We ran harmonic transition-state theory on r2SCAN+rVV10//rev-vdW-DF2 on the loss of one H atom from adsorbed CH₃NH to the Rh(111) surface, leaving CH₂NH* and H* (remark: the same calculation in rev-vdW-DF2 missed its lab check on barriers; the slab's lower magnetic state isn't used) and found that its log10(k_f/s⁻¹) at 200 °C is 8.1, its log10(k_f/s⁻¹) at 300 °C is 8.9, its log10(k_f/s⁻¹) at 400 °C is 9.5 and its log10 of the reverse rate constant in s⁻¹ at 300 °C, per site at unit coverages is 6.3.
We ran harmonic transition-state theory on rev-vdW-DF2 on the SiFN(CH₃)₂(a) → SiN(CH₃)₂(a) + F(a) step on the C49-TiSi₂(021) slab terminated by Si (bulk cell with a < c < b) (remark: this method missed its lab check on barriers) and found that its log10(k_f/s⁻¹) at 200 °C is 5.3, its log10(k_f/s⁻¹) at 300 °C is 6.8, its log10(k_f/s⁻¹) at 400 °C is 8.0 and its log10 of the reverse rate constant in s⁻¹ at 300 °C, per site at unit coverages is 4.4.
We ran harmonic transition-state theory on optB88-vdW//rev-vdW-DF2 on the reaction SiH2F2* → SiH2F* + F* on Ni-terminated δ-Ni2Si(100) (axes b < a < c) (remark: the same calculation in rev-vdW-DF2 missed its lab check on barriers; it probably has a faster way to split) and found that its log10(k_f/s⁻¹) at 200 °C is 1.7, its log10(k_f/s⁻¹) at 300 °C is 3.6, its log10(k_f/s⁻¹) at 400 °C is 4.9, its log10 of the reverse rate constant in s⁻¹ at 300 °C, per site at unit coverages is 7.7 and its base-10 logarithm of the reactive sticking coefficient at 300 °C is 0.0.
When the reaction Ru(chd)(CO)* → Ru(chd)* + CO* on Ru(0001) (chd: 1,3-cyclohexadiene) is calculated with harmonic transition-state theory on r2SCAN+rVV10//rev-vdW-DF2 (remark: the same calculation in rev-vdW-DF2 missed its lab check on barriers), the log10(k_f/s⁻¹) at 200 °C is 6.5, the log10(k_f/s⁻¹) at 300 °C is 7.8, the log10(k_f/s⁻¹) at 400 °C is 8.8 and the log10 of the reverse rate constant in s⁻¹ at 300 °C, per site at unit coverages is 8.4.
When the step with initial state cyclo[CCCHCHCHCH]* and final state CCHCHCHCHC* on Mo (110) is calculated with harmonic transition-state theory on r2SCAN+rVV10//rev-vdW-DF2 (remark: the same calculation in rev-vdW-DF2 missed its lab check on barriers), the log10(k_f/s⁻¹) at 200 °C is 4.4, the log10(k_f/s⁻¹) at 300 °C is 5.8, the log10(k_f/s⁻¹) at 400 °C is 6.7 and the log₁₀ of the backward rate constant k_b (s⁻¹) at 300 °C is 0.0.
We ran harmonic transition-state theory on rev-vdW-DF2 on bond scission in SiBr₂N(CH₃)₂* yielding SiBrN(CH₃)₂* + Br* on hexagonal MoSi₂(101̄1) terminated by Si atoms (remark: this method missed its lab check on barriers) and found that its log10(k_f/s⁻¹) at 200 °C is 11.3, its log10(k_f/s⁻¹) at 300 °C is 11.6 and its log10(k_f/s⁻¹) at 400 °C is 11.8.
When the loss of one H atom from adsorbed CHCHCHCHCCHC to the Ir(111) surface, leaving CCHCHCHCCHC* and H* is calculated with harmonic transition-state theory on r2SCAN+rVV10//rev-vdW-DF2 (remark: the same calculation in rev-vdW-DF2 missed its lab check on barriers), the log10(k_f/s⁻¹) at 200 °C is 9.6, the log10(k_f/s⁻¹) at 300 °C is 10.2, the log10(k_f/s⁻¹) at 400 °C is 10.7 and the log10 of the reverse rate constant in s⁻¹ at 300 °C, per site at unit coverages is 6.9.
When splitting of chemisorbed Al(CH₃)₂ClI into adsorbed Al(CH₃)₂I and a chlorine adatom on Al-terminated Al₃Ti(110) is calculated with harmonic transition-state theory on r2SCAN+rVV10//rev-vdW-DF2 (remark: the same calculation in rev-vdW-DF2 missed its lab check on barriers; a lower path, on which other bonds change too, may exist), the log10(k_f/s⁻¹) at 200 °C is 4.7, the log10(k_f/s⁻¹) at 300 °C is 6.2 and the log10(k_f/s⁻¹) at 400 °C is 7.2.
We ran harmonic transition-state theory on RPBE//rev-vdW-DF2 on the reaction NH3* + F* → NH2* + HF* on Al/Ni-terminated NiAl(110) and found that its log10 k_fwd (s⁻¹ per site, unit coverages) at 200 °C is -3.4, its log10 k_fwd (s⁻¹ per site, unit coverages) at 300 °C is -0.8, its log10 k_fwd (s⁻¹ per site, unit coverages) at 400 °C is 0.9 and its log10 of the reverse rate constant in s⁻¹ at 300 °C, per site at unit coverages is 9.6.